DFT-LDA run on ZrSrP2O8 (#164) finished: Debye temperature derived from elastic moduli = 486.2 K
r2SCAN meta-GGA run on Bi2SnAu3 (#139) finished: electronic density of states near the Fermi level (within about 0.2 eV) = 0.448 states/eV per atom
BEEF-vdW run on AgSc3Y2Se8 (#160) finished: heat of formation = -1.6 eV/atom
DSH run on TaAsO5 (#129) finished: computed energy gap = 6.8 eV
HSE06 hybrid DFT run on Au2Sr2AsPO8 (#38) finished: computed energy gap = 2.8 eV
r²SCAN+rVV10 run on ScPtCo4 (F-43m) finished: mean atomic volume = 13 Å^3/atom
SCAN run on BaInSiH (P3m1) finished: computed minimum vertical band gap = 1.003 eV
PET-OMat-S+D3(BJ) (machine-learned potential) run on AuS2Cl (#20), in the unit cell of AuS2Br (remark: without LO-TO splitting) finished: highest phonon wavenumber at q = 0 (without LO–TO splitting) = 640 1/cm
rev-vdW-DF2 run on hcp indium metal finished: electronic density of states near the Fermi level (within about 0.4 eV) = 0.468 states/eV per atom
DFT (PBEsol) run on NbTaSrBaO7 (#1) (remark: doubtful: it relaxed to a cell whose proportions differ from the given one's by over 8%) finished: effective mass of electrons = 2.06 m₀
EAM (force field) run on ZrTiTa4Mo6 (C2/m), at 2.5 GPa finished: mean atomic volume = 17 Å^3/atom
PET-OMAD-S (machine-learned potential) run on InZr2 (#139) finished: Voigt–Reuss–Hill shear modulus = 32.11 GPa, Young's modulus E in the Hill approximation = 86.37 GPa, elastic stiffness constant C11 = 147.5 GPa, elastic stiffness constant C12 = 46.62 GPa, elastic stiffness constant C13 = 76.98 GPa, elastic stiffness constant C33 = 144.6 GPa